Task: estimate the transition-state theory on rev-vdW-DF2//r²SCAN+rVV10 result for tetrakis(dimethylamido)hafnium adsorbed on a full inhibitor layer of (dimethylamino)dimethyl(octyl)silane (bound by SiMe2(nOct)(NMe2) + H* → SiC10H23* + C2H7N; 2.8 per nm²), less one molecule per cell, on amorphous SiO2 with 4.1 OH per nm² (1.45 nm² cell) (remark: not checked against measurements; a better pose may have been missed; one patch of a glass that a learned potential made; the reference layer relaxed to a lower form; the slab has a lower form; with estimated vibrations).
Answer: activation energy for molecular desorption from the Arrhenius equation at 250 °C 0.64 eV, log10 of the rate constant for non-dissociative desorption in s⁻¹ at 150 °C 11.4 and log10 of the rate constant for non-dissociative desorption in s⁻¹ at 250 °C 12.9

Task: estimate the transition-state theory on r²SCAN+rVV10 result for MoF6 adsorbed on monoclinic HfO2(001) after amination to coverages of 3.8 nm⁻² bridging NH2 and 3.8 nm⁻² bridging OH (surface cell area 1.06 nm²) (remark: not checked against measurements; includes a surface proton's move; the slab has a lower form).
Answer: activation energy for molecular desorption from the Arrhenius equation at 250 °C 1.40 eV, log10 of the desorption prefactor of the molecularly adsorbed species in s⁻¹ at 250 °C 17.8, log10 of the rate constant for non-dissociative desorption in s⁻¹ at 150 °C 1.1, log10 of the rate constant for non-dissociative desorption in s⁻¹ at 250 °C 4.3, log10 of the rate constant for non-dissociative desorption in s⁻¹ at 350 °C 6.4 and log10 of the rate constant for non-dissociative desorption in s⁻¹ at 450 °C 8.0

Q: What does transition-state theory on rev-vdW-DF2//r²SCAN+rVV10 give for tricarbonyl(trimethylenemethane)ruthenium adsorbed on a full inhibitor layer of aniline (bound by aniline → C6H6N* + ½ H2; 3.5 per nm²), less one molecule per cell, on W(110) with a (2×1) array of threefold-coordinated O adatoms at a coverage of 0.5 ML (surface cell area 1.70 nm²) (remark: not checked against measurements; with estimated vibrations)?
A: The activation energy for molecular desorption from the Arrhenius equation at 250 °C is 0.71 eV, the log10 of the rate constant for non-dissociative desorption in s⁻¹ at 150 °C is 9.1, the log10 of the rate constant for non-dissociative desorption in s⁻¹ at 250 °C is 10.7 and the log10 of the rate constant for non-dissociative desorption in s⁻¹ at 350 °C is 11.8.

Q: What does transition-state theory on optB88-vdW//r²SCAN+rVV10 give for RuO4 adsorbed on a full inhibitor layer of octylphosphonic acid (bound by OctPO3H2 → PC8H18O3* + ½ H2; 5.7 per nm²) on bare Ru(0001) (1.57 nm² cell) (remark: not checked against measurements; with estimated vibrations)?
A: The activation energy for molecular desorption from the Arrhenius equation at 250 °C is 0.84 eV, the log10 of the rate constant for non-dissociative desorption in s⁻¹ at 150 °C is 5.3, the log10 of the rate constant for non-dissociative desorption in s⁻¹ at 250 °C is 7.3 and the log10 of the rate constant for non-dissociative desorption in s⁻¹ at 350 °C is 8.6.